First-principles data

Al in place of Hf paired with a vacancy of O at the 180° domain wall on (100) in polar orthorhombic (Pca21) Hf0.5Zr0.5O2, with the tetragonal pattern reversed and the polar layers in register, cations ordered in planes that alternate along c, charge +1, defect at (0, 0, 0) and (0.25, -0.25, -0.25) of the non-polar parent's cell, 3-fold O site, one defect per 51 Å² of wall, wall moving with oxygen crossing the cation plane | r2SCAN+rVV10 (remark: not checked against measurements) | ΔE‡ for motion of the undefected domain wall, same area of wall 0.112 eV